Within r²SCAN, Si on N's site in wurtzite GaN [P63mc] (charge 0, Cs but nearly C3v symmetry, local vibrational mode: the 3rd highest of 3, in a phonon gap) (remark: its lab check passed, but had no case like this) is found to have a harm. freq. of 400 cm⁻¹ and a harmonic LVM frequency ω with ³⁰Si instead of ²⁸Si as the defect Si atom of 393 cm⁻¹. Within HSEsol, Ga on Zn's site next to Li on Zn's site in InGaZnO4 [P2/m] (with its cations ordered, in its lowest form at each charge) (remark: not checked against measurements) is found to have a minimum principal component of the elastic dipole tensor for q = 0 (positive = expansive) of -5.8 eV, a middle principal value of the elastic dipole tensor Pij at q = 0 (positive = expands the crystal) of -4.9 eV and a largest principal value of the elastic dipole tensor in charge state 0 (positive for lattice expansion) of -4.4 eV.